{"formula": "Li2Si2O5", "sg": "C222_1", "xc": "r²SCAN", "formation energy [eV/atom]": -2.78, "expt.": "Li2Si2O5 (phase not stated): formation enthalpy -586.8 kcal/mol (single crystal, 298 K)"}
{"formula": "MnWCl5", "sg": "C2/m", "xc": "r2SCAN+U+rVV10", "formation energy [eV/atom]": -1.30}
{"formula": "Sc2(SO4)3", "sg": "R-3c", "xc": "an optimally tuned hybrid (PBE-based)", "calculated difference between the minimum direct gap and the fundamental gap with the optimally tuned hybrid functional [eV]": 0.06, "tuned short-range Hartree–Fock exchange fraction [%]": 39.8, "spread of the Wannier function used for tuning [Å²]": 3.02}
{"formula": "Y2Ni17", "sg": "R-3m", "xc": "r²SCAN", "V/N [A^3/atom]": 12.3}
{"formula": "NaFe4As4", "sg": "P4mm", "xc": "r²SCAN", "formation energy [eV/atom]": -0.10}
{"formula": "Cu2GeO4", "sg": "P4/nmm", "xc": "r²SCAN", "total magnetic moment per atom [μB/atom]": 0.00}
{"formula": "RbScCl3", "sg": "P6_3/mmc", "xc": "HSEsol", "total magnetic moment per atom [μB/atom]": 0.00}
{"formula": "Sm2MoSiO8", "sg": "I-4m2", "case": "temperature: 1200", "xc": "PET-OMat corrected by r2SCAN", "thermal expansion anisotropy (α_max − α_min along the cell axes) from 300 K to 1200 K in MD with a DFT-corrected potential [ppm/K]": 9.6, "magnitude of the mean linear thermal expansion coefficient from 300 to 1200 K [ppm/K]": 5.4}
{"formula": "Cu3MnCr4O12", "sg": "Im-3", "xc": "r²SCAN", "theoretical density [g cm⁻³]": 5.76, "energy above the lowest-energy combination of other phases [meV atom⁻¹]": 102, "E_coh [eV/atom]": 4.84, "density of states at the Fermi level [per eV per atom]": 0.54}
{"formula": "RbLa2I5", "sg": "I4/mcm", "xc": "r2SCAN+rVV10", "theoretical density [g cm⁻³]": 5.46, "energy above the lowest-energy combination of other phases [meV atom⁻¹]": 35, "E_coh [eV/atom]": 3.71}
{"formula": "NaAu2Zn3", "sg": "P6/mmm", "xc": "r²SCAN", "formation energy [eV/atom]": -0.27}
{"formula": "KGaSe2", "sg": "I-42d", "xc": "r2SCAN+rVV10", "formation energy [eV/atom]": -1.08}